Calculations on NaMgAlF6 (Imma) with r2SCAN meta-GGA yield a static permittivity of 5.

Calculations on KCuZrS3 (Cmcm) with r2SCAN+rVV10 yield a static permittivity of 32.